| formula | space group | case | method | remark | result |
|---|---|---|---|---|---|
| Os2LaSi2 | I4/mmm | - | r2SCAN + spin-orbit coupling | not checked against measurements | λ 0.288; λtr along the a axis 0.300; transport EPC constant λtr (c axis) 0.315; logarithmic average phonon frequency ω_log 17.2 meV |
| Ru_3/graphene | - | prior to any reaction with the substrate | DFT-PBEsol | the same calculation in r2SCAN+rVV10 missed its lab check; the flat form isn't level | energy of the heaped or upright form less the flat-lying form -0.29 eV |
| bare a-InGaZnO4 | - | Cl atom (in Cl2HSi; bonded to Si, and to Zn of the surface) of reacted SiHCl3 (split into Cl2HSi (on O and Zn) and Cl (on Ga)), 0.86 nm⁻² coverage | r2SCAN on r2SCAN+rVV10 geometries | one small patch, and a learned potential made the glass; other products may be lower | ground-state QTAIM charge of Cl -0.72 e; final-state Bader charge of Cl, including the core-hole charge 0.00 e; Bader electron gain ΔN of the adsorbate in response to core ionization (overestimates the transferred charge) 0.19 |
| baddeleyite-type hafnium oxide | - | Pb-on-Hf substitution, spin-polarized, total moment 0 μB at charge state 0 and 1 μB at charge state -1 | HISS | one charge is never the lowest (negative U); the host also self-traps holes; such barriers missed their lab check, and real ones can be far lower | classical barrier for hole capture at charge state -1 (configuration-coordinate diagram) 1.82 eV; ΔEb for h⁺ capture (Marcus), initial charge state -1 1.41 eV |
| Al0.67Sc0.33N (wurtzite), Lu content 2.08% of cation sites | - | stress-free, single Al31Sc16LuN48 special quasirandom structure, collective polarization reversal through the hexagonal-BN-like intermediate | DFT-PBEsol | the same calculation in r2SCAN+rVV10 missed its lab check; real films switch at far lower fields | intrinsic coercive field for forward switching, from the steepest slope of the energy path 8.6 MV/cm; intrinsic coercive field from the maximum slope of the switching path, backward 8.9 MV/cm |
| CO adsorbate on a hydroxylated α-Al2O3(0001) surface with a bridging OH coverage of 15.3 per nm² | - | 0.73 intact molecules per nm² | RPBE-D3//r2SCAN+rVV10 | not checked against measurements | adsorption energy, defined as E(adsorbate/surface) − E(surface) − E(free adsorbate) -0.24 eV |
| Ge-substituted Hf0.5Zr0.5O2 with the tetragonal P42/nmc structure and an Ge cation fraction of 6.25% | - | in-plane cell vectors of the polar phase's (001) plane scaled by +2% biaxial strain, own orientation of lowest energy, one special quasi-random Hf15Zr15Ge2O64 cell | r2SCAN+rVV10 | this method missed its lab check; the tetragonal cell is distorted, and is tetragonal only on average | energy referenced to the polar Pca21 film -6.7 meV per formula unit |
| surface decomposition of SiF3I* to SiF3* + I* on the Si termination of TiSi2(111) in the C54 phase | - | - | rev-vdW-DF2 | not checked against measurements | surface reaction energy ΔE, each adsorbate in its own cell -0.95 eV |
| reaction CH3C(O)OOH + SiH2F(GeH3) → CH3COOH + SiHF(OH)(GeH3) in aqueous solution | - | in pure water, 1 M undissociated molecules, continuum solvation only | LC-ωPBE-D3(BJ)/SMD//B3LYP-D4 | checked against only a few measurements | ΔG at 25 °C -444.4 kJ mol⁻¹ |
| gold | Fm-3m | isolated [100] nanowire with a diameter of 0.87 nm, made, 14 atoms per period | PBEsol on rescaled r2SCAN geometries | not checked against measurements; partly reconstructed from the ideal cut | per-atom excess energy E_exc vs. bulk (0 K) 0.672 eV per atom; (E − E_bulk)/A at 0 K (A the nominal surface area) 1.36 J m-2 |
| α-cristobalite SiO2(101) slab with single (Q3) silanols at a coverage of 4.9 nm⁻² | - | N atom (in C10H24MoN3; bonded to 2 C and Mo) of the adsorbed product of the step O-H* + Mo(NtBu)2(NMe2)2 → O-Mo(NtBu)2(NMe2)* + HNMe2, 0.61 nm⁻² coverage | PBEsol ΔSCF on r2SCAN+rVV10 geometries | its lab check passed, but had no case like this; the product may have lower forms | N 1s XPS binding energy referred to the vacuum level of the surface before adsorption and calibrated to a single measured peak 404.11 eV |
| Σ11 (332)[1-10] symmetric tilt grain boundary in rock-salt ZrN | - | - | PBEsol + Landauer transport | the same calculation in r2SCAN missed its lab check on pure metals' clean boundaries; a lower structure may exist | areal resistance 1.37 fΩ m²; mean probability of electron backscattering at the interface 61.4 %; areal Landauer conductance 0.4490 ×10¹⁵ S/m² |
| clean tantalum (110) surface | - | reaction RuCp2 → Ru(C5H5)* + C5H5* (dissociative adsorption), 1.23 nm² simulation cell | transition-state theory on r2SCAN+rVV10 | this method missed its lab check on barriers; a higher saddle may lie on the way; the saddle covers only a later part of the step | log10 k (s⁻¹) for barrier crossing starting from an intermediate, 100 °C 7.4; log10 k (s⁻¹) for barrier crossing starting from an intermediate, 200 °C 8.6; log10 k (s⁻¹) for barrier crossing starting from an intermediate, 300 °C 9.5; log10 k (s⁻¹) for barrier crossing starting from an intermediate, 400 °C 10.1 |
| adlayer of O* on ScSi(010) (Sc/Si termination, c < a < b) | - | periodic surface cell of 1.16 square nanometres | rev-vdW-DF2 | the surface itself rearranges; at best metastable in rev-vdW-DF2; the program warned about an electronic state; may be far too high, as forms that rebuild the surface were set aside | Φ at 16.3 adsorbates per nm² 4.00 eV; average Bader charge per adsorbate at a coverage of 16.3 nm⁻² -1.48 e |
| pristine cobalt (0001) substrate | - | surface Co atom (bonded to 9 Co, and to Cl of the adsorbate; 0.1 Å above the adsorbate-free surface's top heavy atom; one of 6 alike) beside reacted AlCl3 (split into AlCl (on Co) and 2 × Cl (on Co)), 1.19 nm⁻² coverage | r2SCAN+rVV10 | other products may be lower | shortest Co–Co bond length 2.41 Å; longest Co–Co bond length 2.56 Å; Co–Cl(ads) bond length 2.33 Å |
| the gas-phase dissociative electron attachment e⁻ + BOF2 → BOF + F⁻ | - | - | CCSD(T)//ωB97X-D3(BJ) | not checked against measurements | thermodynamic threshold energy at 0 K -0.25 eV |
| reaction dmap* → CH3N(CH3)CH2C(CH3)O* + H* on Ni/Si-terminated NiSi(111) | - | dmap: 1-dimethylamino-2-propoxide | rev-vdW-DF2 | - | TS C···H distance (bond cleavage) 1.64 Å; magnitude of the imaginary frequency at the transition state in the rigid-slab approximation 918 cm^-1; net adsorbate charge at the transition state from Bader analysis -0.99 e; ZPVE correction to the forward barrier height -0.17 eV |
| Mo(C6H6)2 on NH-precovered Mo(110) (9.1 NH/nm²) | - | periodic surface cell of 1.75 square nanometres | rev-vdW-DF2 | the layer rearranges into a higher form than its reference, and a lower one may exist | net atoms-in-molecules (AIM) charge of the adsorbate -0.79 e; work function change upon adsorption, ΔΦ 0.04 eV; upper end of the adsorbate's harmonic vibrational spectrum 3081 cm^-1 |
| rutile TiO2 supercell (8 formula units) with 1 Ge substituting for Ti | - | (110) film biaxially strained by -2%, space group C2/m, indexed on the ideal rutile cell with a ≤ b | DFT (LDA) | the same calculation in PBEsol on the r2SCAN+rVV10 structure missed its lab check; for one orientation of the dopants | ε∞,aa 6.63; b-axis optical permittivity 6.63; c-axis electronic dielectric constant 7.87 |
| La,Nb-codoped polar orthorhombic HfO2 (Pca2₁) with 3.12% La and 3.12% Nb on the cation sites | - | zero external stress, one Hf30LaNbO64 SQS supercell, one domain, index 1 for the long axis and 3 for the polar axis, pointing along P relative to fluorite | DFT-PBEsol | not checked against measurements | piezoelectric modulus d33 -2.2 pm/V; piezoelectric modulus d31 -3.4 pm/V; piezoelectric modulus d32 -1.7 pm/V; piezoelectric modulus d15 -2.8 pm/V; piezoelectric modulus d24 8.3 pm/V; piezoelectric strain coefficient d33,f of a laterally clamped film, along c -3.85 pm/V |
| a (110) superlattice of perovskite SrTiO3 and CaHfO3 | - | 1 and 1 cation planes in turn, stress-free, space group Ccc2, pseudocubic axes a ≤ b, single domain at 0 K and fixed strain | r2SCAN+rVV10 with PBEsol's Born charges and ε∞ | this method missed its lab check; the cell is polar, so this may be a frozen ferroelectric's response; omits the quantum motion that keeps real SrTiO3 non-polar | mean static relative permittivity 33.7; zero-frequency relative permittivity along the layer normal 41.8; εs along a 39.4; static dielectric tensor component εbb 39.4; total (ionic + electronic) dielectric constant in the c direction 22.3 |
| non-crystalline In–Ga–Zn oxide with [In]:[Ga]:[Zn] = 1:1:2 | - | Zn atom (neighbours O at 1.97, 2.03 and 2.11 Å; H at 1.64 Å; nearest metal Zn at 2.77 Å; 1.64 Å from the defect) at interstitial H (charge -1; as H on metal; nearest metals Zn at 1.6 Å, Zn at 1.9 Å, Zn at 2.6 Å, Ga at 2.8 Å and Zn at 3.2 Å) | HSE06 on r2SCAN geometries | such values missed their lab check; a learned potential made the glass; usually not the lowest form at this charge | ⁶⁷Zn quadrupolar coupling constant C_Q 44.4 MHz; electric-field-gradient (EFG) asymmetry η 0.30 |
| otherwise H-covered Si(001)-2×1 | - | band of the symmetric Si-H stretch of SiH2 bonded to Cl and Sn (one mode per cell) at the reacting site after the step SiH2Cl2(g) → SiH2Cl* + Cl* (at the two atoms of one dimer (bare Si and bare Sn)), 2.4 nm² cell | r2SCAN+rVV10 | the product may have lower forms | harmonic frequency ω 2206 cm^-1; anharmonic frequency (Morse estimate) 2128 cm^-1; harmonic frequency ω of the deuterated analog (D for H) 1578 cm^-1 |
| the gas-phase dissociation SbH2I⁺ → SbH2⁺ + I | - | - | ωB97M-V//ωB97X-D3(BJ) | not checked against measurements | dissociation energy (T = 0 K) 1.53 eV |
| freestanding (100)-oriented Hf0.5Zr0.5O2 thin film 6 cation layers thick, cut from the ferroelectric orthorhombic Pca2_1 phase | - | P ∥ c, alternating Hf/Zr planes, 2 HF(ads)/26 Å² on each face | r2SCAN+rVV10 | not checked against measurements; sensitive to the arrangement of H; the k-mesh can miss a band edge | electron affinity (EA) based on the bulk conduction band edge, on the face with positive polarisation charge 3.02 eV; electron affinity from the bulk CBM at the negative polar surface 3.20 eV |
| Br⁻ + NF2⁺ ion-pair channel of gas-phase NF2Br under electron impact | - | - | CCSD(T)//ωB97X-D3(BJ) | not checked against measurements | thermodynamic threshold energy at 0 K 9.32 eV |
| SiH2F* → SiHF* + H* on Ru/Si-terminated RuSi(110) with the CsCl structure | - | - | optB88-vdW//rev-vdW-DF2 | not checked against measurements | surface reaction energy ΔE, each adsorbate in its own cell 0.24 eV |
| zirconium-doped HfO2 in the polar Pca2_1 phase, Zr on 25% of cation sites | - | zero external stress, one Hf24Zr8O64 SQS supercell, one domain, index 1 for the long axis and 3 for the polar axis, pointing along P relative to fluorite | DFT-HSE06 | not checked against measurements | e33 -1.32 C/m2; e31 -1.87 C/m2; e32 -1.49 C/m2; e15 -0.31 C/m2; e24 0.57 C/m2 |
| clean (0001) surface of ruthenium | - | reaction AlMe2(OiPr) → AlMe(OiPr)* + Me* (AlMe2(OiPr) = isopropoxodimethylaluminium) at a full inhibitor layer of (dimethylamino)trimethylsilane (bound by SiMe3(NMe2) → SiC5H14N* + ½ H2; 1.9 per nm²), A = 1.57 nm², P = 10 Pa | transition-state theory on r2SCAN+rVV10 | not checked against measurements; from a constrained structure, not a true saddle; the inhibitors move aside, over an unknown barrier; the product can fall back, so it assumes a further step that takes 1 s; the top may be a constrained point on the way into the layer; with estimated vibrations | log10 of the site-normalized net reaction rate in s⁻¹ at 150 °C, with competing channels neglected -3.3; log10 of the site-normalized net reaction rate in s⁻¹ at 250 °C, with competing channels neglected -3.2; log10 of the site-normalized net reaction rate in s⁻¹ at 350 °C, with competing channels neglected -3.6 |
| osmium | P63/mmc | suspended (10-10)-oriented film, 0.71 nm in thickness,, thickness 6 atomic layers, two Os-terminated surfaces, each cut 0.79 Å above the underlying layer, T = 300 K, I ∥ [1-210] | PBEsol + non-self-consistent spin-orbit coupling on rescaled r2SCAN geometries | not checked against measurements; functionals differ widely on its moments | G_ball/W 13.2 G₀/nm; ballistic conductance per unit area 1.44 ×10¹⁵ S/m²; ballistic conductance per unit area relative to bulk 1.28; conductivity relative to bulk at the same constant relaxation time 0.755 |
| the reaction ScCpCl* → ScCl* + (Cp)* on Al/Sc-terminated Al3Sc(111) | - | - | rev-vdW-DF2 | this method puts whole depositions too far uphill | surface reaction energy ΔE, each adsorbate in its own cell 0.93 eV |
| 4H-SiC | P63mc | V on C's site, 4H polytype, quasi-cubic (k) C site, charge +3, V relaxed off the site, like an interstitial beside a vacancy, no free-carrier scattering, 1e20 defects/cm³ | HSE06 (partly with r2SCAN force constants) + T-matrix and Boltzmann transport | the same calculation in r2SCAN missed its lab check on dopants that give free carriers; from a small supercell, whose images affect the defect strongly | mean phonon-defect scattering rate at 2 THz (mass perturbation only) 0.15 ns⁻¹; mean phonon-defect scattering rate at 3 THz (mass perturbation only) 0.87 ns⁻¹; mean phonon-defect scattering rate at 4 THz (mass perturbation only) 3.5 ns⁻¹; mean phonon-defect scattering rate at 6 THz (mass perturbation only) 41 ns⁻¹; mean phonon-defect scattering rate at 8 THz (mass perturbation only) 110 ns⁻¹; mean phonon-defect scattering rate at 12 THz (mass perturbation only) 44 ns⁻¹ |